DFT results

We ran HSE06@PBE on AlB2N3 [P63mc] (+0.5% biaxial strain in the (0001) plane) and found that its calculated minimum vertical band gap is 6.603 eV.

We ran DFT (LDA) on Li2CdSnS4 [Pmn21] (+2.4% biaxial strain in the (001) plane) and found that its calculated minimum vertical band gap is 1.641 eV. Experimentally, unstrained Li2CdSnS4 (Pmn21) has an optical gap of 3.26 eV (diffuse-reflectance spectroscopy).